Calculated properties

HSE06+BSE gives HfO2 (space group Pbcn) a binding energy of the lowest zero-momentum exciton of 0.630 eV, an optical gap (lowest bright exciton) of 5.807 eV and an index of refraction at 589 nm (excitons included) of 2.089. Experimentally, HfO2 (phase not stated) has a refractive index of 1.95 (infrared).